Crystal; Symmetry; Theory; Volume [Å³/atom]
GeIn3; I4/mmm; r²SCAN; 24.2
KRbLi2ZrTe4; P2; WC; 34.1